Calculated properties

Compound & Case & Theory & Remark & Initial Bader charge of the Ge recoil atom [e] & avg. Bader charge (bonded Ge neighbors, pre-kick) [e] \\
\hline
Si0.5Ge0.5(100)-(2×1), with one H on each dimer atom, then modified (added HF: 3.3 per nm²) & recoil ejection of GeHSiF3 from the surface, kick along the outward normal to the group GeHSiF3 as a whole, which has 2 Ge-Ge bonds to the surface and whose Ge lies 3.13 Å below the highest atom, 1.22 nm² cell at 0 K & DFT-r2SCAN & Bader's method divides the host's own bonds unreliably & 0.21 & -0.21 \\